Fe5O8 (P-1) by r2SCAN+U => magnetic moment 0.31 Bohr magnetons per atom
Rb2Co3S4 (Ibam) by r2SCAN meta-GGA => magnetic moment 0.00 Bohr magnetons per atom
lutetium nickel antimonide (LuNi4Sb) (F-43m, #216) by r2SCAN meta-GGA => magnetic moment 0.30 Bohr magnetons per atom
potassium vanadium tungsten chloride (KVWCl6) (R3, #146) by r2SCAN+U+rVV10 => magnetic moment 0.00 Bohr magnetons per atom
PtPb2 intermetallic (I4/mcm, #140) by r2SCAN+rVV10 => magnetic moment 0.00 Bohr magnetons per atom
SrPtZn2 intermetallic (R-3m, #166) by r2SCAN meta-GGA => magnetic moment 0.00 Bohr magnetons per atom
PbS11Te (P1, #1) by DFT (PBE) => magnetic moment 0.00 Bohr magnetons per atom
lithium niobium nitride (LiNbN2) (Pmma, #51) by r2SCAN meta-GGA => magnetic moment 0.00 Bohr magnetons per atom
Hf2Zr2Zn3Ga intermetallic (Fmmm, #69) by r2SCAN meta-GGA => magnetic moment 0.00 Bohr magnetons per atom
KAu3Te2 (P-3m1) by HSEsol => magnetic moment 0.00 Bohr magnetons per atom
chromium oxide (Cr3O5) (C2/c, #15) by r2SCAN meta-GGA => magnetic moment 1.00 Bohr magnetons per atom
calcium aluminum nitride (Ca3AlN3) (C2/m, #12) by DFT (PBE) => magnetic moment 0.00 Bohr magnetons per atom